Calculated properties

- TiNb₃C₂P₂ (P3m1), (11-20)-oriented surface, 4.9 Å film: r2SCAN work function 4.21 eV
- ReSTe (P-1), ultrathin sheet, 1 layer: PET-MAD-S 1.6+D3(BJ) (machine-learned potential) formation energy from the elements -0.36 eV/atom
- ZrCoCu₂ (I4/mmm): HSE06 density of states within about 0.2 eV of the Fermi energy 0.266 states/eV per atom, mean Fermi velocity ⟨v_F⟩ 5.942 10⁵ m/s
- Ge₂ZrF₈ (C2/m), ultrathin sheet, 2 layers: rVV10 (remark: doubtful) effective mass of electrons 2.15 m0
- Sr2Cu (I4/mcm), (101) surface, 12.9 Å film: r2SCAN E_surf 0.39 J m-2
- CdI2-type zirconium(IV) telluride: LDA density of states within about 0.4 eV of the Fermi energy 0.332 states/eV per atom
- In₂Ga₅P₃Sb₄ (R3m): HSE06 calculated largest spacing between adjacent energy levels near the Fermi level 0.257 eV, calculated energy separation between the highest filled and lowest empty states 0.257 eV
- V₅Al₂C₃ (R-3m), neutral vanadium monovacancy (v(V)) (site 3 of 3), 40-atom cell: r2SCAN density of states within about 0.4 eV of the Fermi energy 0.452 states/eV per atom
- Pd₂CuIn₃ (P4/mmm): r2SCAN density of states within about 0.4 eV of the Fermi energy 0.283 states/eV per atom
- Ag₄Fe₂Sn₂Se₇S (Pm): PBEsol (remark: not the ground state) mass density 5.692 g/cm3, average nearest-neighbour interatomic distance 2.417 Å, unit-cell edge length a 6.804 Å, b-axis length 8.127 Å, unit-cell edge length c 7.203 Å, cell angle beta (conventional cell) 90.27 deg
- ilmenite lithium metaniobate, tin substituting for lithium (SnLi), 1 in 8: PBEsol substitutional energy 4.09 eV
- Ga₇P₃Sb₄ (Cm), cadmium substituting for gallium (CdGa) (site 1 of 7), 1 in 21: r2SCAN+D3(BJ)-ATM (remark: doubtful: it includes the strain energy of another functional's geometry) substitutional energy 0.88 eV